Computed values

With rev-vdW-DF2, we obtain for *MoO₂Cl₂ → *MoOCl₂ + *O on CO*-precovered Mo(321), 7.2 CO* nm⁻² (surface cell area 1.11 nm²) (remark: the layer rearranges into a higher form than its reference, and a lower one may exist) a Mo-O bond length in the transition state (breaking bond) of 2.56 angstrom, a magnitude of the imaginary frequency at the transition state in the rigid-slab approximation of 96 cm⁻¹, a net Bader charge on the adsorbate in the activated complex of -2.34 e and a ZPE correction to Ea,fwd of -0.03 eV.